Computed values

DFT (PBEsol) predicts that Ru on the Sc site at the coincidence interface between Al3Sc(111) and N-terminated TiN(111) (solute coverage 1 atom per 0.87 nm², 1:4 coincidence cell, 0° rotation, TiN strained -3.4% and -3.4%) (remark: not checked against measurements; an idealized interface, with no sites tried inside the TiN) has a min E_seg vs. substitutional solute in bulk Al3Sc (E_seg < 0: segregation favored) of -0.42 eV.